r2SCAN+rVV10 shifted to the HSE06 gap gives K2AuI (P21/m) a refractive index at 589 nm (along c) of 2.17, a refractive index at 589 nm (perpendicular to the bc plane) of 2.56 and a refractive index at 589 nm (along b) of 3.74.